Simulation summary

[LAK ΔSCF on r2SCAN geometries] amorphous InGaZnO4, O atom (neighbours Zn at 1.96 Å (which has 3 O), In at 2.02 Å (5 O), In at 2.18 Å (6 O); 3.08 Å from the defect) at an O vacancy holding one H (charge +1; as H on metal; the missing O was bonded to 1 In and 3 Zn; nearest metals Zn at 1.9 Å, Zn at 2.0 Å, In at 2.0 Å, Zn at 2.8 Å and Zn at 3.3 Å) (remark: not checked against measurements; a learned potential made the glass; includes a lasting rearrangement of the glass; without the cell's charged background, about 0.2 eV higher per unit of positive charge): O 1s core-level shift (CLS) from the mean O binding energy in the pristine film = -0.34 eV